First-principles data

Sr3Ir2Ga4 (space group C2/m) by r2SCAN -> L* value 77, CIELAB red-green coordinate a* 0.00, b* (CIELAB color) 5, chroma C* 5
HgRuF6 (space group P-1) by r2SCAN -> number of 5d electrons per mercury atom in filled states 9.9, band center ε_5d − E_VBM of occupied Hg states -5.80 eV, number of 4d electrons per ruthenium atom in filled states 5.5, band center ε_4d − E_VBM of occupied Ru states -4.09 eV, number of 2p electrons per fluorine atom in filled states 5.6, band center ε_2p − E_VBM of occupied F states -4.97 eV
Y4ZnSeS2 (space group P2/m) by r2SCAN -> interband ε2 at 3 eV 5.2, interband ε2 at 5 eV 4.8
VTeS2 (space group P2/m) by r2SCAN+rVV10 -> magnetic moment 0.20 μ_B/atom
CuMnCl5 (space group C2/c) by r2SCAN+U+rVV10 -> formation energy per atom -0.97 eV atom⁻¹
Hf3VC2As2 (space group P3m1) by r2SCAN -> formation energy per atom -0.95 eV atom⁻¹
Na2CeScCl8 (space group P2/m) by r2SCAN+U -> avg. Bader charge (Na) 0.89 e, avg. Bader charge (Ce) 2.12 e, avg. Bader charge (Sc) 2.04 e, avg. Bader charge (Cl) -0.74 e
LiErW2O8 (space group P2/c) by r2SCAN -> bulk elastic modulus 98 GPa